Computed values

We ran LDA on a neutral missing bromine atom (15-fold site) in hexagonal Br2 H12 Sr7 in P-6, #174 (63-atom cell, chemical potentials of the pure elements) (remark: doubtful: it includes the strain energy of another functional's geometry) and found that its formation energy is 4.50 eV.
We ran PBEsol on a neutral missing sulfur atom (site 1 of 2) in rhombohedral P2 S6 Ti1 in R3, #146 (36-atom cell, chemical potentials of the pure elements) (remark: doubtful: it includes the strain energy of another functional's geometry) and found that its formation energy is 1.29 eV.
When neutral hydrogen at an interstitial site in orthorhombic Au1 Bi1 O1 S1 in Cmme, #67 (32-atom cell, chemical potentials of the pure elements) is calculated with LDA (remark: doubtful: it includes the strain energy of another functional's geometry), the formation energy is 0.87 eV.
When a neutral missing gallium atom (site 4 of 4) in rhombohedral As2 Ga3 Sb1 in R3, #146 (24-atom cell, chemical potentials of the pure elements) is calculated with mBEEF (remark: doubtful: it includes the strain energy of another functional's geometry), the formation energy is 3.23 eV.
We ran PET-OMat-S (machine-learned potential) on the neutral germanium self-interstitial in monoclinic C1 Ge9 in Cm, #8 (30-site supercell, μ_Ge at the Ge-rich limit) and found that its formation energy is 1.44 eV.
We ran PET-MAD-S 1.6 (machine-learned potential) on a neutral Pt vacancy (site 3 of 3) in Pt5NiGe4 in Amm2 (30-atom cell, from the pure elements) and found that its formation energy is 1.16 eV.
We ran r2SCAN on a neutral O vacancy in CaCoTeO6 in P312 (27-atom cell, from the pure elements) and found that its formation energy is 1.81 eV.
When the neutral sulfur self-interstitial in monoclinic Ga2 In2 S3 Se3 in Cm, #8 (30-atom cell, chemical potentials of the pure elements) is calculated with rVV10, the formation energy is 0.81 eV.
When a neutral missing oxygen atom (next to 1 Ir) in rhombohedral Ir1 La6 O12 in R-3, #148 (38-atom cell, chemical potentials of the pure elements) is calculated with HSE06, the formation energy is 2.32 eV.
We ran LDA on a neutral Ge vacancy in Sn2GeSi5 in Cmm2 (32-atom cell, from the pure elements) (remark: doubtful: it includes the strain energy of another functional's geometry) and found that its formation energy is 2.64 eV.
When neutral antisite molybdenum on the tungsten sublattice (next to 4 Mo and 4 W) in tetragonal Mo1 W3 in P4/mmm, #123 (32-site supercell, μ_W at the W-rich limit) is calculated with PET-OMat-S (machine-learned potential), the formation energy is 0.03 eV.
When neutral antisite zirconium on the molybdenum sublattice in rhombohedral C5 Mo1 Ti2 Zr2 in R3m, #160 (40-atom cell, chemical potentials of the pure elements) is calculated with SG4 (remark: doubtful: it includes the strain energy of another functional's geometry), the formation energy is -1.77 eV.
We ran r2SCAN on neutral antisite copper on the silicon sublattice in tetragonal Cu2 Ge1 Sb2 Si1 Zr2 in P-4m2, #115 (32-atom cell, chemical potentials of the pure elements) and found that its formation energy is 0.97 eV.
We ran PET-OMAD-S (machine-learned potential) on a neutral N vacancy (site 2 of 4) in ScAlN2 in P2/m (48-atom cell, from the pure elements) and found that its formation energy is 3.89 eV.
When a neutral missing chlorine atom in cubic Cl6 Cs2 Mn1 Tl1 in Fm-3m, #225 (40-atom cell, chemical potentials of the pure elements) is calculated with r2SCAN, the formation energy is 1.11 eV.
When a neutral missing oxygen atom (4-fold site) in rhombohedral Bi2 Fe1 O6 Ti1 in R3, #146 (30-atom cell, chemical potentials of the pure elements) is calculated with PBEsol, the formation energy is 3.65 eV.
When a neutral Te vacancy in RuSeTe in P213 (24-atom cell, from the pure elements) is calculated with MACE-MPA-0 (machine-learned potential), the formation energy is 3.57 eV.
When a neutral missing nickel atom (site 1 of 4) in tetragonal Fe1 Ni9 Zr2 in P4/mmm, #123 (48-atom cell, chemical potentials of the pure elements) is calculated with PBEsol, the formation energy is 2.03 eV.
When a neutral missing aluminum atom (site 3 of 3) in tetragonal Al4 Au3 Ga1 La2 in P-4m2, #115 (30-atom cell, chemical potentials of the pure elements) is calculated with HSE06 (remark: doubtful: it includes the strain energy of another functional's geometry), the formation energy is 1.77 eV.
We ran r2SCAN on a neutral missing magnesium atom in rhombohedral Cd3 Mg1 S2 Se2 in R3m, #160 (32-atom cell, chemical potentials of the pure elements) and found that its formation energy is 5.80 eV.
When a neutral Ga vacancy in In2GaP2As in Cm (36-atom cell, from the pure elements) is calculated with r2SCAN+D3(BJ)-ATM, the formation energy is 4.45 eV.
We ran HSE06 on a neutral Mo vacancy in HfZrMoN3 in P-6m2 (48-atom cell, from the pure elements) (remark: doubtful: it includes the strain energy of another functional's geometry) and found that its formation energy is 0.26 eV.
When a neutral missing copper atom in monoclinic Cu2 Hf1 Se4 Tl2 in C2/m, #12 (27-atom cell, chemical potentials of the pure elements) is calculated with SevenNet-0 (machine-learned potential), the formation energy is 0.24 eV.
We ran vdW-DF3-opt2 on a neutral missing zirconium atom (site 3 of 4) in triclinic O11 Sr4 Zr4 in P1, #1 (38-atom cell, chemical potentials of the pure elements) (remark: doubtful: it includes the strain energy of another functional's geometry) and found that its formation energy is 1.63 eV.